Simulation summary

rev-vdW-DF2 run on O in place of one Si atom in the top plane of the Si/Ti-terminated C54-TiSi2(131) surface, shortest axis a, longest axis c, oxygen relaxes out of the lattice site finished: height of O above the clean surface's top atoms = 0.88 Å, displacement of O from the lattice site = 1.90 Å, distance from O to the nearest Ti = 1.85 Å, Bader charge of O = -1.07 e, largest displacement of a host atom = 0.23 Å